{"compound": "Sr2BaBN3", "space_group": "P4/mmm", "method": "HSE06", "remark": "doubtful: it includes the strain energy of another functional's geometry", "formation energy per atom [eV per atom]": -0.9}
{"compound": "Ti5Co2", "space_group": "C2/c", "system": "-2% uniaxial strain along [010]", "method": "PBEsol", "remark": "doubtful: the average over energy may be far from the value at the Fermi level itself, and can even change the other way", "density of electronic states g(E) within roughly 0.4 eV on either side of the Fermi level [states/eV per atom]": 1.057}
{"compound": "ordered Bi2Se0.5S0.5Te2", "space_group": "C2/m", "system": "C2/m site ordering, fraction of unlike pairs = 100%", "method": "HSE06+D3", "crystal density [g/cm3]": 7.458, "mean nearest-neighbor separation [angstrom]": 2.909, "unit-cell edge length a [angstrom]": 14.77, "lattice constant b [angstrom]": 8.553, "c-axis lattice parameter [angstrom]": 11.50, "angle β between the conventional lattice vectors a and c [°]": 116.7}
{"compound": "Al5GaP5As", "space_group": "Pmm2", "system": "sheared by +4.5% between the [001] and [010] axes", "method": "HSE12s", "CBM effective mass [mₑ]": 0.32}
{"compound": "PbHgZnTe3", "space_group": "I4mm", "method": "PBEsol", "density of electronic states g(E) within roughly 0.2 eV on either side of the Fermi level [states/eV per atom]": 0.481}
{"compound": "Pd6Se", "space_group": "R-3m", "system": "uniaxial strain ε = +2% along [1-100]", "method": "r2SCAN", "atomic volume [Å³ per atom]": 15}
{"compound": "FeCo2Ni5", "space_group": "Cmmm", "method": "BEEF-vdW", "magnetization M [μB/atom]": 1.1}
{"compound": "Mn2Pd3Al", "space_group": "P4mm", "method": "PET-OMat-S (machine-learned potential)", "min. optical phonon freq. at Γ (imag. as negative) [cm^-1]": 90.73}
{"compound": "ordered WReS2.5Te1.5", "space_group": "P3m1", "system": "(0001) plane strained biaxially by +2%, remaining dimensions unchanged", "method": "r2SCAN+D3(BJ)", "density of electronic states g(E) within roughly 0.4 eV on either side of the Fermi level [states/eV per atom]": 0.402, "strain energy per atom [meV per atom]": 10.21, "mean in-plane stress (negative in compression) [GPa]": 3.845}
{"compound": "Co2Pt7", "space_group": "P-31m", "method": "EAM (force field)", "GH [GPa]": 76.49, "polycrystalline Young's modulus (Hill) [GPa]": 210.3, "C11 [GPa]": 397.0, "C12 [GPa]": 233.6, "C13 [GPa]": 212.8, "C33 [GPa]": 404.4}
{"compound": "PtLi8", "space_group": "I4/mmm", "method": "SOGGA11", "density of electronic states g(E) within roughly 0.2 eV on either side of the Fermi level [states/eV per atom]": 0.422}
{"compound": "Sc2W2BC2", "space_group": "P1", "system": "(001) plane strained biaxially by +1.6%, remaining dimensions unchanged", "method": "HSE06", "density of electronic states g(E) within roughly 0.4 eV on either side of the Fermi level [states/eV per atom]": 0.330, "strain energy per atom [meV per atom]": 9.736, "mean in-plane stress (negative in compression) [GPa]": 7.101}